DFT results

crystal	system	method	remark	ΔE_ads of the co-adsorbed reactant pair (negative if favorable) [eV]	ΔE (separated reactants → separated products) [eV]	ΔE (separated reactants → adsorbed products) [eV]	desorption energy of the gas-phase product [eV]
amorphous SiO2 with 1.4 free OH per nm²	etch step (*O)3Si(OH) + H2O(g) + H2O(g) → (*O)2Si(OH)2 + *OH + H2O(g) (H2O breaking the Si-O back bond, with a second H2O as the proton's relay), at the Si that starts bonded to O at 1.62, O at 1.64, O at 1.64 and O at 1.66 Å, whose 1.66 Å bond breaks, 1.45 nm² cell	HSE06-D3(BJ)//r²SCAN+rVV10	not checked against measurements; one patch of a glass that a learned potential made; one site of one small amorphous model; the surface is metastable, as it has a lower form	-1.86	-1.92	-2.33	0.41